[harmonic transition-state theory on optB88-vdW//rev-vdW-DF2] elementary step AlH(CH3)2* → AlH(CH3)* + CH3* on IrAl(110) (Al/Ir termination) precovered with 7.8 Cl per nm², surface cell area 1.02 nm² (remark: the same calculation in rev-vdW-DF2 missed its lab check on clean surfaces' barriers; an adsorbed state may be short-lived; it may split as it lands; the saddle has no imaginary mode on a rigid slab; the surface itself rearranges; the layer rearranges into a higher form than its reference, and a lower one may exist; the barrier may be too low, as DFT didn't follow the whole path): log10 of the forward rate coefficient in s⁻¹ at 200 °C = 3.6, log10 of the forward rate coefficient in s⁻¹ at 300 °C = 5.1, log10 of the forward rate coefficient in s⁻¹ at 400 °C = 6.1
[r2SCAN] monoclinic ZrO2 (P21/c), La on Zr's site next to a vacancy of O, charge -1, on the O site with 3 Zr at 2.05 to 2.16 Å (remark: such values missed their lab check): initial-state O 1s BE shift vs. pristine bulk (one atom, 2.3 Å from defect center) = -0.43 eV, initial-state O 1s BE shift vs. pristine bulk (one atom, 2.5 Å from defect center) = -0.51 eV, initial-state O 1s BE shift vs. pristine bulk (one atom, 2.6 Å from defect center) = -0.33 eV, O 1s binding energy shift from the defect-free crystal in the initial-state approximation, for one atom 2.7 Å from the defect centre (lower value of 2 site types at this distance) = -0.26 eV, initial-state O 1s core-level binding energy shift relative to the pristine crystal for an atom 2.7 Å from the defect center (higher value of 2 inequivalent site types at that distance) = 0.09 eV, initial-state O 1s core-level binding-energy shift relative to the perfect crystal, averaged over 2 atoms 3.1 Å from the defect center = -0.05 eV
[r2SCAN+rVV10] bare Si(100) surface with buckled (asymmetric) dimers ordered p(2×2), reaction HfCl4 → HfCl3* + Cl* (dissociative adsorption), 1.18 nm² surface cell (remark: not checked against measurements; a more strongly bound state lies off this path): E_ads before reaction (negative = bound) = -1.26 eV
[r2SCAN+rVV10] Si0.5Ge0.5(100)-(2×1), with one F on each dimer atom, etch step (*Ge)(*Si)GeF2 + HF(g) → (*Si)GeF3 + *GeH (HF breaking the Ge-Ge back bond; once the site has reacted with 1 F2), at the Ge that starts bonded to F at 1.72, F at 1.78, Si at 2.40 and Ge at 2.43 Å, whose 2.43 Å bond breaks, 1.22 nm² cell (remark: not checked against measurements; one random arrangement of the alloy): adsorption energy E_ads before reaction (negative = exothermic) = -0.57 eV, E_rxn (product minus isolated reactants) = -0.02 eV
[r2SCAN with half a core hole] amorphous In-Zn oxide (In:Zn = 2:1), O atom (neighbours Zn at 1.97 Å (which has 4 O), In at 2.05 Å (6 O), In at 2.15 Å (5 O), Zn at 2.30 Å (5 O)), defect-free, quenched sample 1, 1 eV broadening, energy scale calibrated to ZnO's measured peak (remark: such values missed their lab check; a learned potential made the glass): photon energy at which the O K-edge absorption cross section first reaches 0.25 Mb = 531.49 eV, center of mass of the O K-edge XAS spectrum between 528 and 548 eV = 538.43 eV, O K-edge XAS peak position (1st of 3 peaks) = 533.6 eV, hν at the 2nd of 3 O K-edge absorption maxima = 537.0 eV, O K-edge XANES peak position (peak 3 of 3) = 539.8 eV
[HSE06 on r2SCAN geometries] amorphous multicomponent oxide with In, Ga and Zn cations in a mole ratio of 1:3:2, O atom (bonded to 2 In and 2 Zn; 2.92 Å from the defect) at an O vacancy (charge +2; the missing O was bonded to 1 In, 2 Ga and 1 Zn; nearest metals In at 2.1 Å, Zn at 2.3 Å, Ga at 2.4 Å, Ga at 2.4 Å and In at 2.8 Å) (remark: such values missed their lab check; a learned potential made the glass): ¹⁷O quadrupolar coupling constant C_Q = -1.66 MHz
[r2SCAN ΔSCF] amorphous gallium-zinc oxide (5:1 Ga:Zn), Ga atom (neighbours O at 1.86, 1.87, 1.96 and 2.18 Å; H at 1.55 Å; nearest metal Ga at 2.77 Å; 1.55 Å from the defect) at interstitial H (charge -1; as H on metal; nearest metals Ga at 1.6 Å, Ga at 2.1 Å, Ga at 2.5 Å, Ga at 3.0 Å and Ga at 3.7 Å) (remark: not checked against measurements; a learned potential made the glass; usually not the lowest form at this charge; includes a lasting rearrangement of the glass; without the cell's charged background, about 0.2 eV higher per unit of positive charge): Ga 2p BE shift vs. mean Ga BE of the defect-free film = -0.44 eV
[LAK on r2SCAN geometries] ZnO (P63mc) at a doping level of 1.2×10²¹ cm⁻³ (2.78% substitution of Zn by Re), periodic charge-neutral dopants, lattice of the undoped crystal from r2SCAN, site point group 1, no spin-orbit coupling (remark: not checked against measurements; another form is close in energy, and other methods may prefer it; the conduction band edge is ill-defined): doping-induced energy shift of the lowest sublevel of the split minority-spin conduction band minimum = -0.502 eV, spectral weight, lowest split CBM level (minority spin) = 54 %, change in energy with doping of the next-to-lowest level split from the bottom of the conduction band, for minority spin = 0.603 eV, host CBM character of the second-lowest CBM-derived minority-spin level = 41 %
[LAK on r2SCAN geometries] amorphous indium-gallium oxide (1:1 In:Ga), O atom (bonded to 2 In and 1 Ga; 3.31 Å from the defect) at interstitial H (charge -1; as a hydroxyl; nearest metals Ga at 2.5 Å, In at 2.5 Å, In at 2.7 Å, In at 2.7 Å and In at 2.8 Å) (remark: such values missed their lab check; a learned potential made the glass; it may ionize in a larger cell; metals trap two of the electrons, and in HSE06 such forms are almost never as stable as charge +1; includes a lasting rearrangement of the glass): ¹⁷O quadrupolar coupling constant C_Q = 5.07 MHz
[ωB97M-V/SMD//B3LYP-D4] H3PO4-induced splitting of Si(OH)3-OSiH3 (SiO2 model cluster) at its Si–O bond under aqueous conditions, no further explicit waters, etchant at 1 mol/L, associative path (remark: this method missed its lab check; in ωB97M-V/SMD it lies below a neighboring minimum, so is no barrier from that side): ΔG(isolated reactants → transition state 2) for cleavage of the Si–O bond at 25 °C = 56.3 kJ/mol
[r2SCAN] nickel disilicide (NiSi2) (Fm-3m, No. 225), fluorite structure, (111)[11-2] shear, other stress components relaxed (remark: not checked against measurements): engineering shear strain γ at the ideal shear strength = 23.8 %
[RPBE//rev-vdW-DF2] reaction Ru(Me-amd)2(CO)2* → Ru(Me-amd)(CO)2* + Me-amd* on Ru(0001) precovered with 5.0 H per nm², 1.59 nm² cell, Me-amd: N,N'-dimethylacetamidinate (remark: the search may have missed a lower arrangement of the layer): forward barrier Ea,fwd, referenced to the adsorbed reactant = 0.32 eV, ETS relative to the gas-phase reactant = -0.19 eV